Simulation summary

YCu2Si2 in I4/mmm, tetragonal | r²SCAN + Boltzmann transport (remark: this method missed its lab check) | ρa(373 K), phonon-limited 13.1 micro-ohm cm | c-axis phonon-limited resistivity at 373 K 12.8 micro-ohm cm | phonon-limited electrical resistivity at 373 K, averaged over directions 13.0 micro-ohm cm
Au2Be in I4/mmm, tetragonal | r²SCAN + Boltzmann transport (remark: this method missed its lab check) | ρa(373 K), phonon-limited 10.6 micro-ohm cm | c-axis phonon-limited resistivity at 373 K 10.5 micro-ohm cm | phonon-limited electrical resistivity at 373 K, averaged over directions 10.5 micro-ohm cm
RhTe in P6_3/mmc, hexagonal | RPBE + Boltzmann transport (remark: the same calculation in r2SCAN missed its lab check) | ρa(373 K), phonon-limited 34.2 micro-ohm cm | c-axis phonon-limited resistivity at 373 K 30.1 micro-ohm cm | phonon-limited electrical resistivity at 373 K, averaged over directions 32.7 micro-ohm cm
CuAl2-type AgIn2 | r²SCAN + Boltzmann transport (remark: this method missed its lab check) | ρa(373 K), phonon-limited 15.8 micro-ohm cm | c-axis phonon-limited resistivity at 373 K 17.4 micro-ohm cm | phonon-limited electrical resistivity at 373 K, averaged over directions 16.3 micro-ohm cm
LuNi4B in P6/mmm, hexagonal | RPBE + Boltzmann transport (remark: the same calculation in r2SCAN missed its lab check) | ρa(373 K), phonon-limited 35.2 micro-ohm cm | c-axis phonon-limited resistivity at 373 K 13.7 micro-ohm cm | phonon-limited electrical resistivity at 373 K, averaged over directions 23.1 micro-ohm cm
D019 MoIr3 | RPBE + Boltzmann transport (remark: the same calculation in r2SCAN missed its lab check) | ρa(373 K), phonon-limited 20.4 micro-ohm cm | c-axis phonon-limited resistivity at 373 K 19.7 micro-ohm cm | phonon-limited electrical resistivity at 373 K, averaged over directions 20.2 micro-ohm cm
ε-Au3In, cell chosen so that a < b | r²SCAN + spin-orbit coupling + Boltzmann transport (remark: the same calculation in r2SCAN missed its lab check) | ρa(373 K), phonon-limited 14.6 micro-ohm cm | electrical resistivity due to phonon scattering at 373 K, current along b 20.1 micro-ohm cm | c-axis phonon-limited resistivity at 373 K 20.1 micro-ohm cm | phonon-limited electrical resistivity at 373 K, averaged over directions 17.9 micro-ohm cm
Ta2AlC MAX phase in P6_3/mmc, hexagonal | PBEsol + Boltzmann transport (remark: the same calculation in r2SCAN missed its lab check) | ρa(373 K), phonon-limited 12.8 micro-ohm cm | c-axis phonon-limited resistivity at 373 K 62.9 micro-ohm cm | phonon-limited electrical resistivity at 373 K, averaged over directions 17.5 micro-ohm cm
LuRh3B2 in P6/mmm | r²SCAN + spin-orbit coupling + Boltzmann transport (remark: the same calculation in r2SCAN missed its lab check; the mean free path is too short for Boltzmann transport to be reliable) | ρa(373 K), phonon-limited 118 micro-ohm cm | c-axis phonon-limited resistivity at 373 K 20.6 micro-ohm cm | phonon-limited electrical resistivity at 373 K, averaged over directions 45.8 micro-ohm cm
LaNi2Si in R-3m, rhombohedral | r²SCAN + Boltzmann transport (remark: this method missed its lab check) | ρa(373 K), phonon-limited 15.9 micro-ohm cm | c-axis phonon-limited resistivity at 373 K 61.1 micro-ohm cm | phonon-limited electrical resistivity at 373 K, averaged over directions 21.1 micro-ohm cm
D019 Al3Y in P6_3/mmc, hexagonal | RPBE + Boltzmann transport (remark: the same calculation in r2SCAN missed its lab check) | ρa(373 K), phonon-limited 33.8 micro-ohm cm | c-axis phonon-limited resistivity at 373 K 14.2 micro-ohm cm | phonon-limited electrical resistivity at 373 K, averaged over directions 23.2 micro-ohm cm
tetragonal Al3Zr, tetragonal D0₂₃ phase, Pearson symbol tI16 | PBEsol + Boltzmann transport (remark: the same calculation in r2SCAN missed its lab check) | ρa(373 K), phonon-limited 10.7 micro-ohm cm | c-axis phonon-limited resistivity at 373 K 21.9 micro-ohm cm | phonon-limited electrical resistivity at 373 K, averaged over directions 12.9 micro-ohm cm
LiPd in P-6m2, hexagonal | r²SCAN + spin-orbit coupling + Boltzmann transport (remark: the same calculation in r2SCAN missed its lab check) | ρa(373 K), phonon-limited 2.99 micro-ohm cm | c-axis phonon-limited resistivity at 373 K 12.5 micro-ohm cm | phonon-limited electrical resistivity at 373 K, averaged over directions 4.01 micro-ohm cm
Pd5ZnP in P4/mmm, tetragonal | r²SCAN + spin-orbit coupling + Boltzmann transport (remark: the same calculation in r2SCAN missed its lab check) | ρa(373 K), phonon-limited 17.2 micro-ohm cm | c-axis phonon-limited resistivity at 373 K 14.0 micro-ohm cm | phonon-limited electrical resistivity at 373 K, averaged over directions 16.0 micro-ohm cm
Pt2Mo-type VNi2 in Immm | r²SCAN + Boltzmann transport (remark: this method missed its lab check) | ρa(373 K), phonon-limited 12.3 micro-ohm cm | electrical resistivity due to phonon scattering at 373 K, current along b 17.2 micro-ohm cm | c-axis phonon-limited resistivity at 373 K 54.5 micro-ohm cm | phonon-limited electrical resistivity at 373 K, averaged over directions 19.0 micro-ohm cm
Al2NiSc in Cmcm, orthorhombic | RPBE + Boltzmann transport (remark: the same calculation in r2SCAN missed its lab check) | ρa(373 K), phonon-limited 17.3 micro-ohm cm | electrical resistivity due to phonon scattering at 373 K, current along b 31.0 micro-ohm cm | c-axis phonon-limited resistivity at 373 K 36.5 micro-ohm cm | phonon-limited electrical resistivity at 373 K, averaged over directions 25.6 micro-ohm cm
SrCu2Ga in R-3m, rhombohedral | r²SCAN + spin-orbit coupling + Boltzmann transport (remark: the same calculation in r2SCAN missed its lab check) | ρa(373 K), phonon-limited 12.5 micro-ohm cm | c-axis phonon-limited resistivity at 373 K 120 micro-ohm cm | phonon-limited electrical resistivity at 373 K, averaged over directions 17.8 micro-ohm cm
Mg2Rh in I4/mmm | PBEsol + Boltzmann transport (remark: the same calculation in r2SCAN missed its lab check) | ρa(373 K), phonon-limited 8.87 micro-ohm cm | c-axis phonon-limited resistivity at 373 K 6.55 micro-ohm cm | phonon-limited electrical resistivity at 373 K, averaged over directions 7.93 micro-ohm cm
FeB-type HfSi | PBEsol + Boltzmann transport (remark: the same calculation in r2SCAN missed its lab check) | ρa(373 K), phonon-limited 23.5 micro-ohm cm | electrical resistivity due to phonon scattering at 373 K, current along b 22.6 micro-ohm cm | c-axis phonon-limited resistivity at 373 K 22.6 micro-ohm cm | phonon-limited electrical resistivity at 373 K, averaged over directions 22.9 micro-ohm cm
alpha-ThSi2-type LaSi2 | r²SCAN + Boltzmann transport (remark: this method missed its lab check) | ρa(373 K), phonon-limited 28.8 micro-ohm cm | c-axis phonon-limited resistivity at 373 K 30.7 micro-ohm cm | phonon-limited electrical resistivity at 373 K, averaged over directions 29.4 micro-ohm cm
Ti2Rh in I4/mmm | PBEsol + Boltzmann transport (remark: the same calculation in r2SCAN missed its lab check) | ρa(373 K), phonon-limited 10.7 micro-ohm cm | c-axis phonon-limited resistivity at 373 K 19.1 micro-ohm cm | phonon-limited electrical resistivity at 373 K, averaged over directions 12.6 micro-ohm cm
Pd2B in Pnnm | r²SCAN + Boltzmann transport (remark: this method missed its lab check) | ρa(373 K), phonon-limited 13.3 micro-ohm cm | electrical resistivity due to phonon scattering at 373 K, current along b 9.89 micro-ohm cm | c-axis phonon-limited resistivity at 373 K 29.4 micro-ohm cm | phonon-limited electrical resistivity at 373 K, averaged over directions 14.3 micro-ohm cm
Ni3Sb in Pmmn, with the a axis shorter than b | RPBE + Boltzmann transport (remark: the same calculation in r2SCAN missed its lab check) | ρa(373 K), phonon-limited 13.8 micro-ohm cm | electrical resistivity due to phonon scattering at 373 K, current along b 25.4 micro-ohm cm | c-axis phonon-limited resistivity at 373 K 18.8 micro-ohm cm | phonon-limited electrical resistivity at 373 K, averaged over directions 18.2 micro-ohm cm
YNi4Si in Cmmm, with the a axis shorter than b | r²SCAN + Boltzmann transport (remark: this method missed its lab check) | ρa(373 K), phonon-limited 24.8 micro-ohm cm | electrical resistivity due to phonon scattering at 373 K, current along b 15.4 micro-ohm cm | c-axis phonon-limited resistivity at 373 K 19.5 micro-ohm cm | phonon-limited electrical resistivity at 373 K, averaged over directions 19.1 micro-ohm cm